Calculated properties

gaseous CuCp(C2H4)⁺, doublet, cation of: (cyclopentadienyl)(ethylene)copper | ωB97X-D3(BJ) | minimum Cu–C distance between central atom and ligand: 2.103 angstrom | max. central atom-ligand distance d(Cu-C): 2.265 angstrom | C2H4-Cu-Cp angle: 179 degrees
Ru (ruthenium metal), substitutional Cu atom (CuRu) | DFT (PBEsol) (remark: this method missed its lab check) | relaxation volume: -1.2 Å^3 | dE_f/dε for biaxial strain in the (001) plane, tension positive: 49 meV/% | strain derivative of the defect formation energy under uniaxial tension along [100]: 18 meV/%
amorphous InGaO_x (In/Ga = 1/5), O atom (bonded to 3 Ga; 2.83 Å from the defect) at an O vacancy holding one H (charge -1; as H on metal; the missing O was bonded to 1 In and 2 Ga; nearest metals Ga at 1.9 Å, In at 2.0 Å, Ga at 2.4 Å, Ga at 3.4 Å and Ga at 3.6 Å) | HSE06 on r²SCAN geometries (remark: such values missed their lab check; a learned potential made the glass; metals trap two of the electrons, and in HSE06 such forms are almost never as stable as charge +1) | ¹⁷O QCC (C_Q): 5.88 MHz
antifluorite dirhodium phosphide, r2SCAN structure | r²SCAN + spin-orbit coupling + Boltzmann transport with a constant mean free path (remark: the same calculation in r2SCAN missed its lab check) | normal Hall coefficient at 295 K (low field, negative for n-type conduction): 2.46 ×10⁻¹⁰ m³/C
peroxo defect of charge +2 arising from hole self-trapping in noncrystalline In-Zn oxide (In:Zn molar ratio 1:3), on atoms within a few Å of an O site at the top of the valence band, originally bonded to Zn at 1.98 Å, Zn at 1.98 Å, In at 2.07 Å, Zn at 2.14 Å, Fermi level at the conduction band minimum, against the perfect film | DD-PBE0 (remark: a learned potential made the glass; not checked against measurements, and a related check on crystals missed; one site in one model) | E_f (q = +2): 3.25 eV
gas-phase ion-pair dissociation e⁻ + TaF2(OH) → TaF(OH)⁺ + F⁻ + e⁻ | B2GP-PLYP-D3(BJ)//ωB97X-D3(BJ) (remark: not checked against measurements) | thermodynamic energy threshold E_thr at 0 K: 10.62 eV
freestanding Ga2O3 membrane with (-201) faces and 6 cation layers, taken from the β polymorph (C2/m), indexed on a 12.2 × 3.0 × 5.8 Å cell, 2×1 cell, with 2 × (O replaced by 2 F) on each face per 45 Å² cell | r²SCAN+rVV10 (remark: not checked against measurements) | layer-resolved ECoN averaged over both slab faces, cation layer 1 from the surface: 5.3 | layer-resolved ECoN averaged over both slab faces, cation layer 2 from the surface: 4.8 | layer-resolved ECoN averaged over both slab faces, cation layer 3 from the surface: 4.9
gas-phase reaction HfCp2Cl2 + C6H5OH → Hf(OC6H5)CpCl2 + CpH, second reactant: a molecular model of a phenolic hydroxyl; surface modeled: an oxidised carbon mask, or a resist | transition-state theory with Eckart tunneling on r²SCAN-D4//ωB97X-D3(BJ) (remark: not checked against measurements; part of the path wasn't followed, so the barrier may be higher) | log₁₀[k_∞(100 °C)/(cm³ molec⁻¹ s⁻¹)]: -22.7 | log₁₀[k_∞(200 °C)/(cm³ molec⁻¹ s⁻¹)]: -21.4 | log₁₀[k_∞(300 °C)/(cm³ molec⁻¹ s⁻¹)]: -20.5 | log₁₀[k_∞(400 °C)/(cm³ molec⁻¹ s⁻¹)]: -19.8
SiClCH3/Ti5Si3(0001) with mixed Si/Ti termination | optB88-vdW//rev-vdW-DF2 (remark: the same calculation in rev-vdW-DF2 missed its lab check; the program warned about an electronic state; some starts fell apart, so it may be short-lived) | formation energy referenced to gas-phase CH4, SiH4, HCl and H2: -2.32 eV
gaseous SnCl(OH)3, name: chlorotrihydroxotin | ωB97X-D3(BJ) | ZPVE: 1.117 eV | lowest normal-mode frequency (harmonic): 88 cm-1 | max. harmonic vib. freq.: 3890 cm-1
the gas-phase ion-pair formation e⁻ + Hthd → (CH3)3CC(O)CHC(OH)C(CH2)(CH3)2⁺ (rearranged) + H⁻ + e⁻, parent molecule: 2,2,6,6-tetramethyl-3,5-heptanedione (enol) | PBE0-D3(BJ)//ωB97X-D3(BJ) (remark: not checked against measurements) | thermodynamic energy threshold E_thr at 0 K: 8.77 eV
gas-phase dissociation Si(NMe2)(OMe)2 → Si(NMe2)(OMe) + OCH3 | r²SCAN-D4//ωB97X-D3(BJ) (remark: not checked against measurements) | energy required to break the bond at T = 0 K: 2.80 eV